Simulation summary

According to DFT (r2SCAN), K3BAs2 (space group C2/c) has a calculated E_g^dir of 2.06 eV.

According to hybrid DFT (HSE06), ScCuBaTe3 (space group Cmcm, #63) has a calculated E_g^dir of 1.25 eV.

According to hybrid DFT (HSE06), sodium tetrachloroiodate (space group C2/m, #12) has a calculated E_g^dir of 3.35 eV.

At the hybrid DFT (HSE06) level, BeRbAs (space group P6_3/mmc, #194) shows a calculated E_g^dir of 1.52 eV.